DFT results

According to r²SCAN, Ti8VMo3Al4 [Pmm2] has a net moment of 0.00 μB/atom.
According to r²SCAN, hexagonal BaSrRuNbO6 [P63/mmc] has a net moment of 0.00 μB/atom.
At the r²SCAN level, monoclinic Mg7Cd2Fe21O39N [Cm] shows a net moment of 1.07 μB/atom.
At the r2SCAN+rVV10 level, trigonal Cu3Si2Bi3 [P-31m] shows a net moment of 0.00 μB/atom.